First-principles data

Task: estimate the DFT-PBEsol result for Y5CN4 (space group R-3m).
Answer: density of states within about 0.2 eV of the Fermi energy 0.236 states/eV per atom, isotropic shear modulus μ (Hill approximation) 110.2 GPa, Young's modulus (Voigt–Reuss–Hill average) 269.4 GPa, elastic stiffness constant C11 305.1 GPa, elastic stiffness constant C12 92.15 GPa and elastic stiffness constant C13 88.75 GPa

Q: What does v2-sregTM give for a (100)-cut slab of Co3Ga (thickness ≈ 7 Å)?
A: The net magnetization is 1.12 μ_B/atom.